Calculated properties

r2SCAN+D4 run on fluorite CaF2, [110] axis strained by +2%, remaining dimensions unchanged finished: lowest zone-centre optic mode frequency (negative when imaginary) = 242.0 cm-1, direction-averaged optical dielectric constant = 2.183, static refractive index n(0) averaged over directions = 1.477 [experiment: unstrained CaF2 (Fm-3m): electronic permittivity = 2.04; unstrained CaF2 (fluorite, Fm-3m): refractive index = 1.431 (at 760.8 nm, 293 K)]
DFT (PBEsol) run on YAgSe2 in P3m1 finished: lowest zone-centre optic mode frequency (negative when imaginary) = 63.46 cm-1, direction-averaged optical dielectric constant = 8.639, average κL at 300 K = 1.079 W/(m·K), κL perpendicular to c at 300 K = 1.256 W/(m·K), κL along the c axis at 300 K = 0.726 W/(m·K), average lattice thermal conductivity of the isotopically pure crystal at 300 K = 1.081 W/(m·K)
PET-OMat-S (machine-learned potential) run on Ga4Cd in C2/m finished: lowest zone-centre optic mode frequency (negative when imaginary) = 27.03 cm-1
DFT (PBEsol) run on antiperovskite K3AuO finished: lowest zone-centre optic mode frequency (negative when imaginary) = 45.62 cm-1
HSE06+D3 run on CBrN in Pmmn finished: lowest zone-centre optic mode frequency (negative when imaginary) = 18.62 cm-1
DFT (PBEsol) run on Sr2PdAgN in P4/mmm finished: lowest zone-centre optic mode frequency (negative when imaginary) = 38.30 cm-1, basal-plane ρe-ph at 300 K = 42.45 μΩ cm, phonon-induced electrical resistivity in the c direction at 300 K = 11.22 μΩ cm, EPC constant λ = 0.221, electronic mean free path at T = 300 K = 11.08 nm
MACE-MPA-0 (machine-learned potential) run on Au2AgSn in Pm (remark: doubtful) finished: lowest zone-centre optic mode frequency (negative when imaginary) = 29.21 cm-1
HSE06 hybrid DFT run on Y2AlSi2 in Immm, ε_biax = -1% in the (001) plane finished: lowest zone-centre optic mode frequency (negative when imaginary) = 157.7 cm-1
DFT (PBEsol) run on SrCu4P2 in R-3m, with the lattice vectors of BaCu4P2 finished: lowest zone-centre optic mode frequency (negative when imaginary) = 70.01 cm-1
HSE06 hybrid DFT run on KNa2AuS2 in Pnnm finished: lowest zone-centre optic mode frequency (negative when imaginary) = 15.99 cm-1
DFT (PBEsol) run on NbRh in P4/mmm, ε_biax = -0.8% in the (100) plane finished: lowest zone-centre optic mode frequency (negative when imaginary) = 160.8 cm-1
r2SCAN+D3(BJ)-ATM run on Ta2S5 in C2/c finished: lowest zone-centre optic mode frequency (negative when imaginary) = 47.50 cm-1
r2SCAN meta-GGA run on Rb2KBr3 in P-3m1 finished: lowest zone-centre optic mode frequency (negative when imaginary) = 48.77 cm-1
DFT-LDA run on CaCsSCl in R3m finished: lowest zone-centre optic mode frequency (negative when imaginary) = 82.39 cm-1
PET-OMAD-S (machine-learned potential) run on CdHfO3 in R-3, ε_biax = +2.4% in the (10-10) plane finished: lowest zone-centre optic mode frequency (negative when imaginary) = 89.58 cm-1
DFT (PBEsol) run on NaCuHgSnSe4 in I-4, ε_biax = +1.2% in the (110) plane finished: lowest zone-centre optic mode frequency (negative when imaginary) = 32.27 cm-1